r²SCAN+rVV10 run on AlPdTe4 (space group P2/m) finished: formation enthalpy = -0.35 eV per atom